Simulation summary

BaAg2SiS3Se [P1] by DFT (LDA) -> hole eff. mass (directional harmonic avg.) 0.407 m₀
Zn6SSe2Te3 [Pm] by DFT-PBEsol -> hole eff. mass (directional harmonic avg.) 0.208 m₀, arithmetic mean of the Voigt and Reuss shear moduli 26.78 GPa, Hill-averaged Young's modulus 69.61 GPa, ν_VRH 0.300, longitudinal wave velocity of the polycrystalline aggregate 4.139 km s⁻¹, polycrystalline shear wave velocity 2.213 km s⁻¹
NaKSe [P4/nmm] by vdW-DF-cx -> hole eff. mass (directional harmonic avg.) 1.418 m₀, C11 27.64 GPa, C12 4.18 GPa, C13 11.47 GPa, C33 54.94 GPa
KLiCdS2 [P3m1] by TM -> hole eff. mass (directional harmonic avg.) 0.740 m₀